{"formula": "Al(N(CH3)2)(CH3)2 adsorbed on Mo(110)", "xc": "rev-vdW-DF2", "remark": "some starts fell apart, so it may be short-lived", "d(Al_ads–Mo_surf), shortest [Å]": 2.77, "d(C_ads–Mo_surf), shortest [Å]": 2.54, "d(N_ads–Mo_surf), shortest [Å]": 2.24, "maximum Al–C bond distance in the adsorbate [Å]": 2.04, "r(Al–N) within the adsorbate [Å]": 1.97, "maximum C–N bond distance in the adsorbate [Å]": 1.47}